At the r²SCAN+D3(BJ) level, Cs₃BiSbBr₉ in P3m1, trigonal shows a calculated minimum direct band gap of 2.457 eV.